DFT results

| crystal | space group | method | result |
|---|---|---|---|
| Cu<sub>4</sub>Ge<sub>4</sub>LaY<sub>2</sub> | Immm | r2SCAN | field gradient Vzz (Cu) -1.41 ×10²¹ V/m²; field gradient's asymmetry (Cu) 0.71; quadrupole coupling size (Cu) 7.48 MHz; highest NQR line (Cu) 4.04 MHz |
| I<sub>6</sub>In<sub>5</sub>Li | C2/m | r2SCAN+rVV10 | nearest neighbours (Li–I) 2.92 Å; nearest neighbours (In–I) 3.25 Å |
| MgRuSi<sub>4</sub> | I4/mcm | r2SCAN | quadrupole coupling size (Ru) 22.9 MHz; highest NQR line (Ru) 6.88 MHz; field gradient Vzz (Si) 2.19 ×10²¹ V/m²; field gradient's asymmetry (Si) 0.53 |
| Au<sub>6</sub>Ga<sub>2</sub>Zn | C2/m | r2SCAN | absorption of a small sphere in water (400 to 700 nm) 16 μm²/μm³; absorption of a small sphere in water (700 to 1350 nm) 2.3 μm²/μm³ |
| CoSb<sub>2</sub>Y | P4/nmm | r2SCAN | elastic constant (C11) 146 GPa; elastic constant (C12) 57.1 GPa; elastic constant (C13) 44.3 GPa; elastic constant (C33) 122 GPa; elastic constant (C44) 38.4 GPa; elastic constant (C66) 55.6 GPa |
| Y3Rh9Sn3B2 | P-62m | r2SCAN | bulk modulus 178 GPa |
| Ca<sub>3</sub>NaO<sub>6</sub>Pt | R-3c | r2SCAN | states at the Fermi level 0.29 per eV per atom |
| BeCu<sub>2</sub>GeTe<sub>4</sub> | I-4 | r2SCAN+rVV10 | elastic constant (C11) 87.9 GPa; elastic constant (C12) 46.1 GPa; elastic constant (C13) 45.8 GPa; elastic constant (C33) 85.6 GPa; elastic constant (C44) 41.2 GPa; elastic constant (C66) 41.8 GPa |